4H-SiC (P63mc) with Mn on 6.25% of the Si sites (3.0×10²¹ cm⁻³), periodic array of neutral dopants, site beside 4 C (quasi-cubic), at the undoped r2SCAN lattice, site symmetry 3m, no spin-orbit coupling
functional: DFT-r2SCAN
remark: not checked against measurements; another form is close in energy, and other methods may prefer it
calculated mean energy of the minority-spin in-gap impurity band above the valence band maximum: 2.65 eV
calculated lower edge of the minority-spin impurity band in the gap relative to the VBM: 2.40 eV
calculated top of the minority-spin in-gap impurity band relative to the VBM: 2.76 eV
occupancy of the minority-spin in-gap impurity band: 0.0 %
in-gap IB weight on Mn (minority spin, ↓): 79 %
in-gap IB weight on the NN atoms of Mn (minority spin, ↓): 4 %